First-principles data

With DFT-r2SCAN, we obtain for cubic Ge$_{3}$P$_{4}$ [P-43m] a Ge–P nearest-neighbor distance of 2.36 Å. With DFT-r2SCAN, we obtain for Sr3Cu3Zn8 [Immm] a Cu–Zn nearest-neighbor distance of 2.46 Å, a Sr–Cu nearest-neighbor distance of 3.12 Å and a Sr–Zn nearest-neighbor distance of 3.25 Å.